Calculated properties

formula, space group, system, method, remark, pair interaction energy (negative = attractive) [eV]
La5ZrZn6Sn6, P31m, close pair, r²SCAN+SOC, doubtful: it includes the strain energy of another functional's geometry, -0.595
Cs6Na3Ir3O2Cl16, P1, close pair, LDA, doubtful: it includes the strain energy of another functional's geometry, -0.487
Ga3B15P16O2, "Cm, #8", closely spaced impurity pair, HSE, doubtful: it includes the strain energy of another functional's geometry, -2.368
Sr4Pt2Cu6PbAs7, "Cm, #8", middle one of the dopant pairs, r²SCAN+rVV10, "doubtful: the cells may differ in a second way, such as a distortion that only some of them made, so their differences needn't come from the stated change", -0.246
WV2O5N, "Cm, #8", middle one of the dopant pairs, HSE, doubtful: it includes the strain energy of another functional's geometry, -0.531
Ga8BiSe7, "C2/m, #12", closely spaced impurity pair, r²SCAN+D3(BJ)-ATM, doubtful, -0.533
Li2Ga22Ge3, "P1, #1", closely spaced impurity pair, LDA, doubtful: it includes the strain energy of another functional's geometry, -0.423
Hf4Ti4Al15Ga, Imm2, close pair, HSE, doubtful: it includes the strain energy of another functional's geometry, 0.033
Hf2ZrTiAsS7, "P1, #1", closely spaced impurity pair, HSE06+D3(BJ), doubtful: it includes the strain energy of another functional's geometry, -1.974
Nb8MoRh7, I4mm, middle pair, GGA-PBEsol, doubtful, -0.347
Ti4CoRu5Ir2Al4, "I4mm, #107", widely separated impurity pair, HSE, doubtful: it includes the strain energy of another functional's geometry, 0.184
WSi7GeC7, "Cm, #8", widely separated impurity pair, GGA-PBEsol, "doubtful: the cells may differ in a second way, such as a distortion that only some of them made, so their differences needn't come from the stated change", -1.172
Ta11TiAl3C9, "Cm, #8", closely spaced impurity pair, GGA-PBEsol, doubtful: the reference from which the result counts may be unsound, 0.302
Ir3Rh15Al16Ga2, "C2/m, #12", closely spaced impurity pair, SG4, doubtful: it includes the strain energy of another functional's geometry, 0.002
In2Al6SnSb7, "C2, #5", closely spaced impurity pair, PET-OMAD-S (machine-learned potential), -, 0.087
Sc7SnO12, "P1, #1", closely spaced impurity pair, r²SCAN, doubtful: the reference from which the result counts may be unsound, -1.086
Nb24Te7Br, "R3, #146", closely spaced impurity pair, r²SCAN+SOC, doubtful: it includes the strain energy of another functional's geometry, -0.028
Cs8SeCl5Br2, "C2/m, #12", closely spaced impurity pair, HSE12s, doubtful: it includes the strain energy of another functional's geometry, -0.039
YSc6Se7S, "P-4m2, #115", middle one of the dopant pairs, GGA-PBEsol, doubtful, 0.213
Cs6Li9S2Br13, "P1, #1", widely separated impurity pair, MS0, doubtful: it includes the strain energy of another functional's geometry, 0.129
Ga2Al5GeSb8, "P1, #1", closely spaced impurity pair, LDA, doubtful: it includes the strain energy of another functional's geometry, -0.028
NaTi7Al4N4, "Aem2, #39", widely separated impurity pair, GGA-PBEsol, doubtful, -0.182
HfZr7S4, "P-3m1, #164", middle one of the dopant pairs, r²SCAN-L, doubtful: it includes the strain energy of another functional's geometry, -0.005
V8CdIr7, Fmmm, close pair, TM, doubtful: it includes the strain energy of another functional's geometry, -0.046
Ca6GaAu7, "R3, #146", closely spaced impurity pair, MACE-MPA-0 (machine-learned potential), "doubtful: the cells may differ in a second way, such as a distortion that only some of them made, so their differences needn't come from the stated change", -0.255
YTa7Se4, "Amm2, #38", middle one of the dopant pairs, HSE12, doubtful: it includes the strain energy of another functional's geometry, 0.169
In2Al5GeSb6, "P1, #1", closely spaced impurity pair, HSE, doubtful: it includes the strain energy of another functional's geometry, 0.089
Mg7BiTe8, P-4m2, far pair, WC, doubtful: it includes the strain energy of another functional's geometry, -0.352
Zr2Ta2Se7S, Pm, close pair, rVV10, "doubtful: the cell, or its vacuum, may be too small for this result", 0.011
Sn4Si2Ge5N, "Amm2, #38", widely separated impurity pair, r²SCAN, "doubtful: the cells may differ in a second way, such as a distortion that only some of them made, so their differences needn't come from the stated change", 0.094
Ag9PdCu6, "R3m, #160", middle one of the dopant pairs, SG4, doubtful: it includes the strain energy of another functional's geometry, 0.016
Sr2Cu7AgAs4, "Pm, #6", middle one of the dopant pairs, HSE, doubtful: it includes the strain energy of another functional's geometry, -0.052